First-principles data

1. clean m-ZrO2(-111), surface Zr atom (bonded to 6 O and H; 1.4 Å below the adsorbate-free surface's top heavy atom; one of 3 alike) beside intact adsorbed Si2H6, surface coverage 0.75 nm⁻²: r2SCAN+rVV10 (remark: at best metastable, as a reacted form is lower) shortest bond length Zr-O 2.11 Å, longest bond length Zr-O 2.17 Å, bond length Zr-H 2.20 Å